Simulation summary

According to r2SCAN+rVV10, Co on the Mn site (CoMn) in Al2Rh4FeMn (P4/mmm, No. 123) (on 1 of 4 sublattice sites) has a substitutional energy of 1.24 eV.

At the mBEEF level, Ge on the C site (GeC) in MAX-phase GaTa2C (on 1 of 8 sublattice sites) (remark: doubtful: it includes the strain energy of another functional's geometry) shows a substitutional energy of 4.67 eV.